Simulation summary

With PET-OMat-S (machine-learned potential), we obtain for a Mg_In center in ordered In0.25Ga0.75P (space group Amm2) (1 in every 4 substituted) a substitutional energy of -0.15 eV.
With PBEsol, we obtain for a neutral V_Co center (next to 5 Fe and 3 Ge) in Fe2Co3Ge (space group P-3m1) (36-atom simulation cell) a total spin moment per cell of 56.36 Bohr magnetons and a highest spin moment of any atom of 2.837 Bohr magnetons.
Calculations on Hf2TaIr (space group P4/mmm) with SevenNet-l3i5 (machine-learned potential) (remark: doubtful: it relaxed to a cell whose proportions differ from the given one's by over 8%; without LO-TO splitting) yield an ω_max(Γ) of 158 cm^-1.
Calculations on the (110) surface of MoRu2Ni2 (space group I4mm) (5.5 Å film) with HSE06 yield a calculated band-gap energy of 0.00 eV.
Calculations on a Ru_Zn center in sphalerite ZnTe (1 in every 16 substituted) with r2SCAN+rVV10 (remark: doubtful: it includes the strain energy of another functional's geometry) yield a substitutional energy of 3.00 eV.
With PBEsol, we obtain for the Cs2SnBr4I2 (100) surface (space group I4/mmm) (slab thickness = 11.9 Å) an E_vac − E_CBM of 5.30 eV.
With HSE06, we obtain for a neutral V_Sb center (next to 4 Ga) in Ga3AlP2Sb2 (space group Pmm2) (32-atom simulation cell) a calculated HOMO-LUMO gap of 0.000 eV.
Calculations on the Sc2Co2Zn (100) surface (space group Immm) (slab thickness = 11.8 Å) with r2SCAN+rVV10 yield a D(E) averaged from about 0.2 eV below to about 0.2 eV above EF of 0.697 states/eV per atom.
With r²SCAN, we obtain for a Ta_Ag center in phi-AgIn2 (space group I4/mcm) (1 in every 8 substituted) a lattice constant a of 6.908 Å, a c of 5.649 Å, a ⟨d⟩ from the doped site to its 10 NNs of 2.929 Å and a change in cell volume per atom of 0.295 %.
Calculations on Lu2MoWN6 (space group R3) with LDA yield an electron band mass of 0.57 m_0.
With r²SCAN, we obtain for NbGeAs (space group P4/nmm) a cell volume per atom of 17.0 Å^3/atom.
With DD-RSH-CAM, we obtain for a Sb_Ge center (site 2 of 3) in TiGe3O8 (space group Pmmm) (1 in every 9 substituted) a calculated HOMO-LUMO gap of 0.000 eV.
With r²SCAN, we obtain for BaCaPdAg (space group C2) a cell volume per atom of 29.1 Å^3/atom.
With rVV10, we obtain for a two-dimensional crystal of Zr2TiS3Se3 (space group Cm) (1L nanosheet) an E_vac − E_CBM of 5.55 eV.
With rev-vdW-DF2, we obtain for the VIr2Zn (110) surface (space group P4/mmm) (slab thickness = 7.9 Å) a D(E) averaged from about 0.2 eV below to about 0.2 eV above EF of 0.820 states/eV per atom.
Calculations on a two-dimensional crystal of MgPbBr4 (space group P2/m) (1L nanosheet) with HSE06+D3 yield a cleavage energy of 0.13 J/m^2.
Calculations on a neutral Al-on-Pt antisite in RhPtNiAl3 (space group P4mm) (24-atom cell) with PBEsol yield a D(E) averaged from about 0.4 eV below to about 0.4 eV above EF of 0.360 states/eV per atom.
With LDA, we obtain for FeCo4 (space group I4/m) a D(E) averaged from about 0.2 eV below to about 0.2 eV above EF of 1.055 states/eV per atom, a spin polarisation in the vicinity of the Fermi level of -74.19 % and a highest spin moment of any atom of 2.749 Bohr magnetons.
Calculations on AuInSSe (space group Cm) with r²SCAN (remark: doubtful: this method may have relaxed the cell to another structure than the given one) yield a D(E) averaged from about 0.4 eV below to about 0.4 eV above EF of 0.205 states/eV per atom.
With mBEEF, we obtain for a Sn_Sb center (6-fold site) in super-Cmcm InSb (1 in every 12 substituted) (remark: doubtful) a D(E) averaged from about 0.4 eV below to about 0.4 eV above EF of 0.370 states/eV per atom.
With r²SCAN, we obtain for the Ti3FeRh2 (101) surface (space group P4/mmm) (slab thickness = 5.6 Å) an electron work function of 3.62 eV.
Calculations on V2Pt (space group I4/mmm) with HSE06 yield a D(E) averaged from about 0.2 eV below to about 0.2 eV above EF of 0.843 states/eV per atom and an average vF of 4.110 10⁵ m/s.
Calculations on TiSiO4 (space group Cmmm) with HSE06 yield a calculated lowest direct bandgap of 2.656 eV.
Calculations on a Sc_Nb center in Zr2Nb3Fe (space group R-3m) (x_Sc = 16.7%) with HISS yield a D(E) averaged from about 0.4 eV below to about 0.4 eV above EF of 0.653 states/eV per atom.
Calculations on a neutral v_Pd center in V3PdCu (space group I4mm) (25-atom host supercell, chemical potentials taken from the elemental phases) with PET-MAD-S 1.6 (machine-learned potential) yield a defect formation enthalpy ΔHf of 1.98 eV.
With r2SCAN+rVV10, we obtain for a neutral V_Co center (next to 12 Co) in TiCo7 (space group Fm-3m) (titanium-rich, 32 atoms/cell) (remark: doubtful) a defect formation enthalpy ΔHf of 2.10 eV.
Calculations on La3Co3Ni3As5P (space group P2) (well-separated dopants) with r²SCAN yield a shortest P–P distance of 5.785 Å.
Calculations on ScMnNi3Cu3 (space group R3) with r²SCAN yield a density ρ of 7.578 g/cm³, a mean nearest-neighbour distance of 2.401 Å, an average distance from Sc to its 12 nearest neighbors of 2.674 Å and an average distance from Mn to its 12 nearest neighbors of 2.647 Å.
With r²SCAN, we obtain for a neutral Te vacancy in Zr2SnSiTe2 (space group P-4m2) (24-atom cell) an average outward displacement of the defect's nearest neighbors of -0.023 Å and a maximum host-atom displacement of 0.085 Å.
Calculations on Bi2TeSe3Cl8 (space group P1) with PET-OMat-S (machine-learned potential) (remark: doubtful: it includes the strain energy of another functional's geometry) yield a mixing energy relative to BiTe2Cl4 and BiSe2Cl4 in the P-1 structure of -10.07 meV atom⁻¹.
Calculations on BaBiSbO4 (space group C2/m) with r2SCAN+D3(BJ) yield a cell volume per atom of 20.1 Å^3/atom.
With PBEsol, we obtain for a neutral In_Cd center in spinel CdIn2Se4 (space group Fd-3m) (28-atom host supercell, chemical potentials taken from the elemental phases) a defect formation enthalpy ΔHf of 0.48 eV.